DFT results

Q: What does optB88-vdW//rev-vdW-DF2 give for the reaction CHCHCHCHCH* + O* → CHCHCCHCH* + OH* on Ir(100) (remark: not checked against measurements)?
A: The reaction energy (each species adsorbed separately) is -0.84 eV.

Q: What does r²SCAN on HSE06 geometries give for niobium on the zirconium site next to an oxygen vacancy in baddeleyite (O2Zr) (charge -2, spin 1/2, on the O site with 4 Zr at a mean 2.21 Å, about C1 symmetry, nucleus: Zr with 7 O at 2.05 to 2.28 Å, 3.47 Å from the atom with the most spin) (remark: hardly checked against measurements for such a metal; the isotropic part is numerically unsure by about 3 MHz; the isotropic part lacks core polarization; in a test radical the isotropic part was over 25% off the all-electron value)?
A: The isotropic ⁹¹Zr hyperfine coupling a is -8.27 MHz.

Q: What does PBEsol on HSE06 geometries give for Si on C's site (charge +2; 0.3 Å into the 4H-SiC from the interface; nearest its centre are Si at 0.0 Å, O at 1.6 Å and C at 1.7 Å) in a stack of SiO2 on 4H-SiC(11-20) (remark: atoms' shifts narrowly missed their lab check; one small model of the interface; includes a wider rearrangement of the stack; atoms move off their sites)?
A: The initial-state Si 2p binding-energy shift caused by the defect (one atom 2.9 Å from the defect's centre, the lower in value of 2 sorts there) is 0.16 eV, the initial-state Si 2p binding-energy shift caused by the defect (one atom 2.9 Å from the defect's centre, the higher in value of 2 sorts there) is 0.33 eV, the initial-state Si 2p binding-energy shift caused by the defect (one atom 3.1 Å from the defect's centre) is 0.80 eV, the initial-state Si 2p binding-energy shift caused by the defect (one atom 3.2 Å from the defect's centre) is 1.50 eV, the initial-state Si 2p binding-energy shift caused by the defect (one atom 3.4 Å from the defect's centre) is 0.51 eV and the initial-state C 1s binding-energy shift caused by the defect (one atom 3.4 Å from the defect's centre) is 0.71 eV.

Task: estimate the ωB97M-V/SMD//B3LYP-D4 result for Int-1 in the proton-assisted (H3O⁺) aqueous hydrolysis of the Si-N bond in the silicon nitride model Si(OH)3-NHSi(NH2)3 (3 further explicit waters, etchant at 1 mol/L, associative path; at this point: adduct).
Answer: Si-N Wiberg bond order (bond to the leaving group) 0.42, intrinsic atomic orbital charge on the central Si 1.86 e and intrinsic atomic orbital charge on the leaving N -0.95 e

Task: estimate the ωB97M-V/C-PCM//B3LYP-D4 result for the aqueous cleavage of the Si-Ge bond of SiH2-Ge on an edge of a ten-atom cage cut from silicon and capped with H, as on a (100) face, with Si elsewhere (a cluster model of SiGe) by HF (3 additional explicit waters, etchant concentration 1 mol/L, associative mechanism, alternative to the lowest-energy path located) (remark: this method missed its lab check; ωB97M-V's barriers for Ge and SiGe are far above those from measured etch rates).
Answer: Gibbs energy barrier at 25 °C (largest rise from the reactants or any minimum reached first) 107.4 kJ/mol

Task: estimate the LDA on r²SCAN+rVV10 geometries result for a shorted capacitor of polar (Pca21) ZrO2 (111) between Ru(0001) electrodes (6 cation planes thick, hcp Ru strained to fit the film, abrupt single-domain model, polarization counted from cubic fluorite, with 1/2 O added and 1/2 H added for each outermost cation at its top interface, polarized away from the top interface) (remark: not checked against measurements).
Answer: shift of the top interface's electron barrier from the stoichiometric interface's 0.30 eV

Task: estimate the r²SCAN on HSE06 geometries result for Hf on La's site next to interstitial O in hexagonal La2O3 (P-3m1) (charge +2, spin 1/2, about C1 symmetry, nucleus: La with 7 O at 2.35 to 2.75 Å, 2.75 Å from the atom with the most spin).
Answer: net spin on the atom (in its Voronoi cell) -0.008 electrons

Q: What does HSE06 give for an O atom (bonded to 2 Ge at 1.74 to 1.80 Å with an angle of 167°; 1.8 Å from the defect's centre; 0.5 Å into the Ge from the interface) at a Ge dangling bond (backed by two Ge and one O) (charge -1; 0.3 Å into the Ge from the interface) in a stack of GeO2/Ge(001) interface (remark: one small model of the interface)?
A: The intrinsic-atomic-orbital (IAO) charge of O (ground state) is -0.83 e.